Simulation summary

*MoO2Cl2 → *MoO2Cl + *Cl on Mo(110) predosed with hydrogen to 5.3 atoms nm⁻², 1.12 nm² cell by harmonic transition-state theory on optB88-vdW//rev-vdW-DF2 (remark: the same calculation in rev-vdW-DF2 missed its lab check on clean surfaces' barriers; may be too fast, as any rise to the separated fragments isn't counted) → common logarithm of the reaction probability per surface collision from the gas phase at 300 °C, layer blocking not included 0.0
the reaction C2H2* → 2 CH* on Ir(111) precovered with 23.3 B per nm², 1.03 nm² cell by harmonic transition-state theory on r2SCAN+rVV10//rev-vdW-DF2 (remark: the same calculation in rev-vdW-DF2 missed its lab check on clean surfaces' barriers; the saddle has no imaginary mode on a rigid slab; the surface itself rearranges; the layer rearranges into a higher form than its reference, and a lower one may exist; the search may have missed a lower arrangement of the layer) → log10 of the reactive sticking coefficient at 300 °C 0.0
reaction Rh(acac)3* → Rh(CH3C(O)CHC(CH2)O)(acac)2* + H* on Rh(111) precovered with 7.6 H per nm², 1.57 nm² cell, acac: acetylacetonate by harmonic transition-state theory on rev-vdW-DF2 (remark: this method missed its lab check on clean surfaces' barriers; any barrier to entering the layer is left out; may be too fast, as any rise to the separated fragments isn't counted) → common logarithm of the reaction probability per surface collision from the gas phase at 300 °C, layer blocking not included 0.0
HCOOH* dissociation to HCOO* and H* on the Ru(0001) surface with 1.9 preadsorbed EtCp ligands per nm², 1.59 nm² cell by harmonic transition-state theory on RPBE//rev-vdW-DF2 (remark: any barrier to entering the layer is left out) → common logarithm of the reaction probability per surface collision from the gas phase at 300 °C, layer blocking not included -5.3